Calculated properties

Within SCAN, a neutral In-site vacancy (V_{In}) (site 6 of 7) in In₇P₂As₂Sb₃ [P1] (28-atom cell, from the pure elements) (remark: doubtful: it includes the strain energy of another functional's geometry) is found to have a defect formation energy of 2.94 eV. RhCoP [P4/nmm] was studied in PBEsol, where its bulk modulus equals 261 GPa. A neutral Y-site vacancy (V_{Y}) in YNi₄Sb₂ (yttrium nickel antimonide) [P4₂/mnm] (28-atom cell, from the pure elements) was studied in r²SCAN+SOC (remark: doubtful: it includes the strain energy of another functional's geometry), where its defect formation energy equals 2.68 eV. A (001) slab of Ti₂AlO₅ (titanium aluminum oxide) [Cmcm] (4.8 Å film) was studied in BLYP+U, where its work function equals 3.35 eV.